Computed values

At the r²SCAN level, Al2CS [P-3m1] shows a magnetization M of 0.00 Bohr magnetons per atom.

At the isotropic Eliashberg theory in r2SCAN level, Lu2NS [No. 194] shows an isotropic Eliashberg Tc (r2SCAN) of 2.5 K.

According to AMSET without the carriers' screening of phonons (r2SCAN's bands fitted to HSE06's, with spin-orbit coupling), Ga2TeSe2 [I41md] (temperature: 900, bands: hse06, carriers: electrons, doping: 19) has an AMSET thermopower at n = 10¹⁹ cm⁻³ and T = 900 K of -453 uV/K, a (S²σ)_max (n-type, T = 900 K, AMSET) of 17.2 μW/(cm K²), a (S²σ)_max along the best-performing axis (n-type, T = 900 K, AMSET) of 17.7 μW/(cm K²), a thermoelectric power factor (PF) anisotropy ratio, best/worst axis, with electron doping optimised for the best axis (AMSET, T = 900 K) of 1.1 and a zT_max (n-type, 900 K, assumed κ_lat) of 1.03.

According to r2SCAN+rVV10, TlYTe2 [R-3m] has a formation energy of -1.24 eV per atom.

According to HSE06, Gd2Cu2As3O [No. 129] has a theoretical electronic band gap of 0.00 eV.

At the HSE06 level, ordered Ba0.4Sr0.4Ca0.2TiO3 [No. 6] shows a formation energy of -3.24 eV per atom.

According to Boltzmann equation in r2SCAN+U, perovskite erbium manganite has a κC/(κP + κC) at T = 300 K (r2SCAN+U phonon BTE) of 8.69 % and a mean relative phonon linewidth at 300 K (r2SCAN+U) of 2.0 %.

At the Boltzmann equation in the hybrid HSE06 level, GdMnO3 [Pnma] (temperature: 300) (remark: without scattering by spins) shows an average κL at 300 K (HSE06, BTE) of 5.42 W/(m K), a κL along the lowest-κ direction at 300 K (HSE06, BTE) of 4.36 W/(m K) and a κL anisotropy (max/min) at 300 K from the HSE06 phonon BTE of 1.58.

According to r2SCAN+rVV10, Ag2SnTeSe2 [No. 36] has a density of 5.88 g/cm^3, a formation energy ΔEcp relative to the most competing phases of 61 meV/atom and an E_coh of 3.15 eV per atom.

At the r²SCAN level, the (11-3) surface of Sr2GdRuO6 [P21/c] shows a surface energy σ of 1.20 J/m2.

At the HSE06 level, polar orthorhombic zirconium(IV) oxide shows a theoretical electronic band gap of 5.50 eV. In experiments on ZrO2 (phase not stated), the band gap is 5.8 eV.

According to Boltzmann equation in the hybrid HSE06, zinc blende Ge0.5Si0.5 has a κL anisotropy (max/min) at 300 K from the HSE06 phonon BTE of 1.00, a κL along the lowest-κ direction at 300 K (HSE06, BTE) of 136.17 W/(m K), an average frequency-normalised phonon broadening at 300 K at the HSE06 level of 0.1 % and an average κL at 300 K (HSE06, BTE) of 136.17 W/(m K).

According to r²SCAN, La6Al11TaO28 [No. 5] has a magnetization M of 0.00 Bohr magnetons per atom.

According to r2SCAN+D4, Sb4SiSe4 [No. 164] has a flat-surface absorptance averaged over the solar spectrum of 43 %, a localized surface plasmon resonance quality factor −ε1/ε2 at 633 nm of 0.00, a reflectance R at λ = 633 nm of 59 % and a difference in reflectivity between polarization directions at a wavelength of 633 nm of 2 points.

According to Meep, on r2SCAN, Li2Ba6Zn [Fmmm] (gap: HSE06, wavelength: 248, period: 100, width: 30, height: 150) has an extinction ratio of the wire-grid polariser at a wavelength of 248 nm of 4.9 dB and a TM transmittance of the wire-grid polarizer at 248 nm of 27 %.

According to r²SCAN, MgCd2Se2S [No. 36] has a magnetization M of 0.00 Bohr magnetons per atom.

According to r2SCAN+rVV10, γ-calcium orthosilicate [No. 62] has a formation energy of -3.37 eV per atom. When Ca2SiO4 (Pnma) is measured, the formation enthalpy is -3.432 eV/atom (Ca-olivine).

At the r²SCAN level, indium(II) telluride-II shows a magnetization M of 0.00 Bohr magnetons per atom.

According to AMSET without the carriers' screening of phonons (r2SCAN's bands fitted to HSE06's, with spin-orbit coupling), Li2CdSnS4 [Pmn21] has an AMSET-calculated electron mobility μe at 600 K of 33 cm² V⁻¹ s⁻¹, a (S²σ)_max (n-type, T = 600 K, AMSET) of 2.6 μW/(cm K²), an AMSET thermopower at n = 10¹⁹ cm⁻³ and T = 600 K of -229 uV/K, a zT_max (n-type, 600 K, assumed κ_lat) of 0.14, an electron mobility μe at 600 K along the second-highest-mobility axis (AMSET) of 29 cm² V⁻¹ s⁻¹ and an intrinsic electron–polar-phonon scattering rate at 600 K of 159.9 per ps.

At the r²SCAN level, Zr3Ru4In [No. 229] shows a formation energy of -0.63 eV per atom.

At the AMSET (on HSE06's bands) level, icosahedral boron arsenide (B6As) shows a μn (photodiode) of 1045.6 cm² V⁻¹ s⁻¹ and a mobility μp of holes in the photodiode material of 740.6 cm² V⁻¹ s⁻¹.

According to r²SCAN, Tl2Mn2O7(3 3 1) [No. 227] has a surface energy σ of 1.24 J/m2.

At the anisotropic Eliashberg theory in r2SCAN level, Y2Mo2C3 [No. 12] shows an anisotropic Migdal–Eliashberg critical temperature Tc calculated with r²SCAN of 0.0 K.

At the r²SCAN level, Ti3SnC2 MAX phase shows a shear modulus μ of 123 GPa and a Young's modulus of 297 GPa. In experiments on Ti3SnC2 (P63/mmc), the Young's modulus is 245 GPa (312 MAX phase, 298 K, mean over grain orientations, nanoindentation).